DFT results

[LDA] MgCdSe2 (C2/m): calculated minimum direct band gap = 0.448 eV
[HSE06] Be₄CdTe₅ (P3m1): CBM effective mass = 0.64 mₑ
[r2SCAN] Mn₄CuC₂As (P6̄m2), lattice fixed to that of Mn₄AuC₂As: net magnetization = 1.31 μB/atom
[optB88-vdW] TlGaSeTe (R3m) (remark: doubtful: it includes the strain energy of another functional's geometry): E_form = -0.28 eV atom⁻¹
[EAM (force field)] Ag₂CoAl₃ (P3m1) (remark: doubtful: it relaxed to a cell whose proportions differ from the given one's by over 8%): second-order elastic constant C44 = 24.72 GPa, Poisson's ratio ν_H in the Hill approximation = 0.357, longitudinal acoustic velocity (polycrystalline average) = 4.987 km/s, S-wave velocity of the polycrystalline material = 2.349 km/s, Debye characteristic temperature from elastic data = 313.2 K
[PBEsol] La4Ni6Rh2SiGe7 (I-42m): second-order elastic constant C33 = 185.1 GPa, second-order elastic constant C44 = 77.73 GPa, Poisson's ratio ν_H in the Hill approximation = 0.324, longitudinal acoustic velocity (polycrystalline average) = 4.971 km/s, S-wave velocity of the polycrystalline material = 2.538 km/s, Debye characteristic temperature from elastic data = 330.3 K
[PBEsol] FeTe₅ (Cmmm) (remark: doubtful): spin-orbit-induced magnetic anisotropy energy (positive for an easy axis) = 0.308 meV/atom, volumetric magnetocrystalline anisotropy K_mc (positive for easy axis, negative for easy plane) = 1.796 MJ/m³
[r2SCAN] Mg₅BeNiO₈ (Immm) (remark: doubtful): hole effective mass (harmonic mean over directions) = 2.631 mₑ
[r2SCAN] AlB₄NP₄ (R3m): mean atomic volume = 12.0 Å^3/atom
[SG4] delta-WN (P-6m2): density of states within about 0.2 eV of the Fermi energy = 0.509 states/eV per atom, Fermi velocity averaged over the Fermi surface = 7.198 10⁵ m/s, energy relative to the Pnma phase = 112.4 meV/atom
[r2SCAN+D3(BJ)] GeTe (Pmma): ρ_calc = 4.857 g/cm^3, ⟨d_NN⟩ = 2.554 Å, unit-cell edge length a = 4.252 Å, b-axis length = 3.885 Å, unit cell dimension c = 8.288 Å, average Te-site bond length (2 nearest neighbors) = 2.592 Å; vs measured: GeTe (R3m): density 6.14 g/cm³
[AM05] Y₃Co₂In₄ (P6̄): density of states within about 0.2 eV of the Fermi energy = 0.851 states/eV per atom
[PBEsol] ScAl6BP8 (P3m1): E_form = -0.46 eV atom⁻¹
[HSE06] ZrTi₂Pt₃Si₃ (P3m1), (0001) plane strained biaxially by +2%: (0001) out-of-plane strain = -1.442 %
[PBEsol] Ta₃Ag (Cmmm), at 8 gigapascals: K_0 = 219 GPa
[r2SCAN] As₂O₂Te (I4/mmm): density of states within about 0.2 eV of the Fermi energy = 0.133 states/eV per atom